DFT results

With WC, we obtain for monoclinic InAlAg2MgSr (C2/m) (remark: doubtful: it includes the strain energy of another functional's geometry) a formation energy of -0.30 eV/atom.